Calculated properties

the activated complex in the gas-phase protolytic reaction between Mo(CH2CHCH2)4 and HI that yields Mo(CH2CHCH2)3I and CH3CHCH2 (singlet PES, step 1/2) was studied in ωB97X-D3(BJ), where its r(H–C) for the bond made in the reaction equals 1.33 Å and its H-C MBO (bond formed on reaction) equals 0.46.